Simulation summary

| Crystal | Symmetry | Case | Functional | Result | lab value |
|---|---|---|---|---|---|
| NbLa₂AsO₈ | I-4m2, tetragonal | under biaxial strain of +2% in the (100) plane | DFT (r2SCAN) | computed min. direct gap 4.808 eV | - |
| Zn₅CdS₆ | P-4m2, tetragonal | - | GW (G₀W₀@PBEsol) | computed min. direct gap 2.822 eV | - |
| MgPb3S3Se | R3m | - | hybrid DFT (HSE06) | computed min. direct gap 1.116 eV | - |
| full-Heusler AlFe₂Ta | - | - | HSE12s | computed min. direct gap 1.886 eV | - |
| In₃BP₄ | Pmm2, orthorhombic | - | r2SCAN+D3(BJ) | computed min. direct gap 0.771 eV | - |
| ordered Sc₀.₅Ga₀.₅N | P3m1, trigonal | ε = -4.5% along [1-100], all other strain components zero | DD-r2SCANH | computed min. direct gap 3.900 eV | - |
| AlSCl | P3m1, trigonal | [1-100] axis strained uniaxially by +0.5% | HSE06+D3 | computed min. direct gap 5.147 eV; strain energy 0.138 meV atom⁻¹; σ_uniaxial (tensile > 0) 0.408 GPa | - |
| SiHF₃ | Cmc2₁, orthorhombic | pressure: 4.5 GPa | DD-r2SCANH | computed min. direct gap 13.66 eV | - |
| NbAlO₄ | F-43m, cubic | - | PBE0-1/3 | computed min. direct gap 8.122 eV | - |
| SnS | P6₃mc, hexagonal | with the lattice vectors of SnSe | HISS | computed min. direct gap 1.160 eV | unstrained SnS (orthorhombic, Pnma): smallest direct gap 1.3 eV (bulk) |
| RuSr₂H₆ | Fm-3m, cubic | under biaxial strain of +2% in the (001) plane | DFT (LDA) | computed min. direct gap 2.146 eV | - |
| In2Te5 | I4/m | -4.5% biaxial strain in the (001) plane | DFT (PBEsol) | computed min. direct gap 0.470 eV | - |